Calculated properties

formula; theory; remark; thermodynamic energy threshold E_thr at 0 K [eV]
gas-phase ion-pair formation e⁻ + Mo(NtBu)(NH2) → Mo(NtBu)⁺ + NH2⁻ + e⁻; CCSD(T)//ωB97X-D3(BJ); not checked against measurements; 9.25